First-principles data

DFT (r2SCAN) run on LaCaNi4In2 (P-6m2) finished: heat of formation = -0.29 eV atom⁻¹
r2SCAN-L run on Sn2MoS3Te3 (P3m1) (remark: doubtful: it includes the strain energy of another functional's geometry) finished: heat of formation = -0.23 eV atom⁻¹
hybrid DFT (HSE06) run on K2ZnSnBi2 (P3m1) finished: heat of formation = -0.28 eV atom⁻¹
PET-OMat-S (machine-learned potential) run on Ca4ZnAl (P4/mmm) finished: heat of formation = -0.16 eV atom⁻¹
r2SCAN+SOC run on BiCu2Sn4 (R-3m) finished: heat of formation = 0.12 eV atom⁻¹
r2SCAN+rVV10 run on Fe4Sn3 (I4/mmm) finished: heat of formation = 0.17 eV atom⁻¹
SCAN+rVV10 run on Ru3Zn (P4/mmm) finished: heat of formation = 0.11 eV atom⁻¹
DFT-PBEsol run on InBiTa2O8 (P-1) finished: heat of formation = -2.33 eV atom⁻¹
DFT (r2SCAN) run on Cu2O3 (Fdd2) finished: heat of formation = -0.55 eV atom⁻¹
rev-vdW-DF2 run on Ga2IClBr4 (P1) finished: heat of formation = -1.02 eV atom⁻¹
SCAN run on Zr2VTiSi4 (Pm) (remark: doubtful: it includes the strain energy of another functional's geometry) finished: heat of formation = -0.70 eV atom⁻¹
DFT (r2SCAN) run on MgSn2HgS4 (P2/m) finished: heat of formation = -0.59 eV atom⁻¹
rVV10 run on TiPt2S3Se3 (P3m1) finished: heat of formation = -0.64 eV atom⁻¹
DFT-PBEsol run on LiBaSF (P4/nmm) finished: heat of formation = -2.54 eV atom⁻¹
hybrid DFT (HSE06) run on Cd4Zn2SeS3Te2 (C2) finished: heat of formation = -0.71 eV atom⁻¹
MACE-MPA-0 (machine-learned potential) run on Ti2TaSn (Cmcm) finished: heat of formation = -0.27 eV atom⁻¹
PET-OMAD-S+D3(BJ) (machine-learned potential) run on CdAs2 (P43212) finished: heat of formation = 0.08 eV atom⁻¹ [measured: CdAs2 (I4122): formation enthalpy = -4.2 kcal/mol (298 K)]
DFT (LDA) run on AlB3N3P (R3m) finished: heat of formation = -0.89 eV atom⁻¹
hybrid DFT (HSE06) run on Cs3Sc2AlSb3H3 (R3) finished: heat of formation = -0.53 eV atom⁻¹
DFT (r2SCAN) run on TiSnS4 (I-4) finished: heat of formation = -0.83 eV atom⁻¹
revTPSS run on Cd2Pb2AsP2Sb (C2) (remark: doubtful: it includes the strain energy of another functional's geometry) finished: heat of formation = 0.18 eV atom⁻¹
r2SCAN+rVV10 run on Sr2CoIrIn4 (Amm2) finished: heat of formation = -0.33 eV atom⁻¹
hybrid DFT (HSE06) run on MgHg3S2Se2 (R-3m) (remark: doubtful: it includes the strain energy of another functional's geometry) finished: heat of formation = -0.40 eV atom⁻¹
hybrid DFT (HSE06) run on Mg2Zr3In3 (C222) finished: heat of formation = -0.12 eV atom⁻¹
DFT (LDA) run on CsVTe2 (C2/c) (remark: doubtful: it includes the strain energy of another functional's geometry) finished: heat of formation = -0.47 eV atom⁻¹
DFT (LDA) run on CdHgSeTe (R3m) finished: heat of formation = -0.31 eV atom⁻¹
DFT-PBEsol run on Na5Sn2 (R-3m) finished: heat of formation = -0.19 eV atom⁻¹
PET-OMat-S (machine-learned potential) run on Ti4CdC2P (P-6m2) finished: heat of formation = -0.81 eV atom⁻¹
PBEsol+D3 run on SrZn2O3 (Immm) finished: heat of formation = -2.08 eV atom⁻¹
MACE-MPA-0 (machine-learned potential) run on AlB6N4P3 (R3m) finished: heat of formation = -0.44 eV atom⁻¹
PET-OMAD-S (machine-learned potential) run on CaRhSiN (P4/nmm) finished: heat of formation = -1.15 eV atom⁻¹
DFT-PBEsol run on Ta2WB4 (Immm) finished: heat of formation = -0.60 eV atom⁻¹